According to PBE, the (001) surface of stishovite (SiO2) in #136 (8.0 Å film) has an ionization energy of 6.7 eV. In experiments on SiO2 (amorphous), the ionisation energy is 9.4 eV.
According to r2SCAN, barium-site potassium in frankdicksonite (BaF2) (1 in 8) has a unit cell dimension a of 6.188 angstrom, a mean dopant-site bond length (CN = 8) of 2.754 angstrom and a relative change in volume per atom of 0.033 %.
According to r2SCAN, Li3As in #221 has a density of states N(E) averaged over approximately E_F ± 0.2 eV of 0.440 states/eV per atom.
According to PBEsol, oxygen-site nitrogen (next to 2 Ge and 1 Si) in GeSiO4 in #65 (under -1% of biaxial strain in the (001) plane ({001} on the underlying tetragonal axes), 6.25% N) has a unit cell dimension a of 6.001 angstrom, a cell parameter along the b axis of 6.067 angstrom, a c-axis lattice parameter of 2.813 angstrom, a mean dopant-site bond length (CN = 3) of 1.845 angstrom and a relative change in volume per atom of 0.414 %.